| Compound | System | Functional | Remark | Result |
|---|---|---|---|---|
| amorphous SiO2 surface with an OH density of 4.1 nm⁻² | reaction O-H* + SiCl4 → O-SiCl3* + HCl, 1.45 nm² surface unit cell, gas-phase pressure of 10 Pa | transition-state theory on rev-vdW-DF2//r²SCAN+rVV10 | not checked against measurements; one patch of a glass that a learned potential made; the slab has a lower form | Arrhenius activation energy of desorption of the gaseous product (250 °C) 0.24 eV; log10 of the rate constant of desorption of the gaseous product in s⁻¹ (250 °C) 13.0 |
| amorphous Al2O3 surface with an OH density of 7.2 nm⁻² | reaction O-H* + CoCp2 → O-Co(C5H5)* + CpH (CoCp2 = bis(cyclopentadienyl)cobalt), 1.11 nm² surface unit cell, gas-phase pressure of 10 Pa | transition-state theory on optB88-vdW//r²SCAN+rVV10 | not checked against measurements; its electronic state is in doubt; one patch of a glass that a learned potential made; the slab has a lower form | Arrhenius activation energy of desorption of the gaseous product (250 °C) 1.19 eV; log10 of the rate constant of desorption of the gaseous product in s⁻¹ (250 °C) 7.5 |
| non-crystalline Si3N4 with 4.3 surface NH2 and 4.3 surface NH per square nanometer | reaction C6H4N3* + H* → benzotriazole at a full inhibitor layer of benzotriazole (bound by benzotriazole + NH2* → C6H4N3* + NH3; 3.4 per nm²), 1.16 nm² supercell | transition-state theory on optB88-vdW//r²SCAN+rVV10 | r2SCAN+rVV10 missed its lab check on layers' densities and losses; its edge-sharing tetrahedra may be unusually reactive; one patch of a glass that a learned potential made; the slab has a lower form | Arrhenius activation energy of desorption of the gaseous product (250 °C) 0.43 eV; log10 of the rate constant of desorption of the gaseous product in s⁻¹ (250 °C) 11.9 |
| amorphous HfO2 surface with an OH density of 6.7 nm⁻² | reaction [C4H10O3P]H* + HfI4 → [C4H10O3P]HfI3* + HI at a full inhibitor layer of butylphosphonic acid (bound by BuPO3H2 + OH* → PC4H10O3* + H2O; 3.3 per nm²), 1.19 nm² surface unit cell, gas-phase pressure of 10 Pa | transition-state theory on ωB97M-V//r²SCAN+rVV10 | not checked against measurements; one patch of a glass that a learned potential made; with estimated vibrations | Arrhenius activation energy of desorption of the gaseous product (250 °C) 0.55 eV; log10 of the rate constant of desorption of the gaseous product in s⁻¹ (250 °C) 10.2 |
| TiN(111) ending in a complete oxygen layer at the would-be nitrogen sites, with every third O atom bonded to H | reaction OH* + EtOH → OEt* + H2O (EtOH = ethanol), 0.93 nm² surface unit cell, gas-phase pressure of 10 Pa | transition-state theory on optB88-vdW//r²SCAN+rVV10 | not checked against measurements | Arrhenius activation energy of desorption of the gaseous product (250 °C) 0.53 eV; log10 of the rate constant of desorption of the gaseous product in s⁻¹ (250 °C) 10.7 |
| hydroxylated monoclinic ZrO2(-111), with 4.5 bridging OH per nm², carrying the product of O-H* + Ru(EtCp)2 → O-Ru(EtCp)* + EtCpH | reaction Ru(EtCp)* + H2 → RuH* + EtCpH, 1.33 nm² surface unit cell, gas-phase pressure of 10 Pa | transition-state theory on optB88-vdW//r²SCAN+rVV10 | not checked against measurements; the precursor's own reaction is doubtful | Arrhenius activation energy of desorption of the gaseous product (250 °C) 2.63 eV; log10 of the rate constant of desorption of the gaseous product in s⁻¹ (250 °C) -6.3 |
| amorphous TiO2 with 4.1 OH per nm² | reaction O-H* + HfCl4 → O-HfCl3* + HCl at a full inhibitor layer of trimethoxy(propyl)silane (bound by Si(nPr)(OMe)3 + H* → SiC5H13O2* + CH4O; 2.0 per nm²), less one molecule per cell,, 1.46 nm² cell, gas at 10 Pa | transition-state theory on r²SCAN+rVV10 | not checked against measurements; one patch of a glass that a learned potential made; with estimated vibrations | Arrhenius activation energy of desorption of the gaseous product (250 °C) 0.55 eV; log10 of the prefactor of desorption of the gaseous product in s⁻¹ (250 °C) 15.8; log10 of the rate constant of desorption of the gaseous product in s⁻¹ (250 °C) 10.5 |
| clean Cu(111) surface | reaction C5H4N* + H2O → pyridine + OH* at a full inhibitor layer of pyridine (bound by pyridine → C5H4N* + ½ H2; 4.7 per nm²), 1.48 nm² surface unit cell, gas-phase pressure of 10 Pa | transition-state theory on optB88-vdW//r²SCAN+rVV10 | r2SCAN+rVV10 missed its lab check on layers' densities and losses | Arrhenius activation energy of desorption of the gaseous product (250 °C) 0.63 eV; log10 of the rate constant of desorption of the gaseous product in s⁻¹ (250 °C) 11.3 |
| amorphous Ta2O5 surface with an OH density of 4.7 nm⁻² | reaction O-H* + HfCp2Me2 → O-Hf(C5H5)2Me* + CH4 (HfCp2Me2 = bis(cyclopentadienyl)dimethylhafnium), 1.27 nm² surface unit cell, gas-phase pressure of 10 Pa | transition-state theory on optB88-vdW//r²SCAN+rVV10 | not checked against measurements; one patch of a glass that a learned potential made; the slab has a lower form | Arrhenius activation energy of desorption of the gaseous product (250 °C) 0.19 eV; log10 of the rate constant of desorption of the gaseous product in s⁻¹ (250 °C) 11.3 |